crystal	space group	system	method	change in cell volume [%]
ordered Sn0.75Si0.75Ge0.5C	P3m1, #156	under 10 GPa	PBE	-8.649
TaSbO5	I4mm, #107	under 10 GPa	PBE	-7.870
SnCuAg2	P3m1, #156	under 6 GPa	r2SCAN	-6.054
ordered FeS0.5Se0.5	P-6m2, #187	under 6 GPa	PBEsol	-3.014
NiAgCu2In2	P-6m2	at 3 GPa	PBE	-2.700
ZrPbSr2O6	P4/mmm, #123	under 1.5 GPa	PBEsol	-0.995
ordered YSc0.5In0.5N2	R3m, #160	under 4 GPa	PBEsol	-2.088
MoReTe4	P-6m2	at 1.5 GPa	PBE+D3(BJ)	-3.645
Al2Ti4CN	P-3m1, #164	under 7.5 GPa	PBEsol	-4.332
Si2C	P3m1	at 4 GPa	PBEsol	-2.840
YNi2B2C	I4/mmm	at 3 GPa	PBE	-1.582
ordered WSnS1.5Se2.5	P3m1, #156	under 2 GPa	PBE+D3(BJ)	-3.885
ordered BiIn0.5Ga0.5O3	P-6m2, #187	under 4.5 GPa	PBEsol	-2.821
CuGeO2	P4/nmm, #129	under 2.5 GPa	PBE	-3.384
SnHfSr2O6	P4/mmm, #123	under 1.5 GPa	PBE	-0.954
CoMnSc12Te4	P-62m, #189	under 8 GPa	PBEsol	-8.209